NbWRe2Te8 in Pmm2 by r2SCAN+rVV10 => density of states within about 0.4 eV of the Fermi energy 0.460 states/eV per atom
CoFe3PtNi in No. 6 by vdW-DF2 (remark: doubtful: it includes the strain energy of another functional's geometry) => formation energy from the elements 0.05 eV/atom
Cs2NaTiCl6 in Fm-3m, at 6 GPa by DFT (PBEsol) => cell volume per atom 23.2 Å³ per atom
YC in P-6m2 by HSE06 hybrid DFT => formation energy from the elements 0.44 eV/atom
NiAs-type BeSe, 8 GPa by HSE06 hybrid DFT => calculated energy gap 0.99 eV; vs expt.: BeSe (F-43m) at ambient pressure: band gap = 4.0 eV
CBr2Se4 in No. 33 by DFT-LDA => calculated Eg^dir 1.247 eV
Co3PtNi2 in P2/m by EAM (force field) => bulk modulus B 186 GPa
Ag2NiPbO4 in No. 10 by HISS (remark: not the ground state; doubtful) => calculated energy gap 1.72 eV